DFT-LDA predicts that Al4PAs3 (space group P-4m2) has a mean atomic volume of 21.6 Å³ per atom.
HSE06 hybrid DFT gives SrPtZn (space group #187) a computed bandgap of 0.00 eV.
HSE06 hybrid DFT predicts that Ge<sub>7</sub>S<sub>2</sub>Se<sub>2</sub>Te<sub>3</sub> (space group #12) has a ΔE<sub>f</sub> of -0.07 eV per atom.
r2SCAN meta-GGA predicts that tetragonal SrCuO<sub>2</sub> (uniaxially strained by +1.2% along [110]) has an average lateral strain of -0.275 %.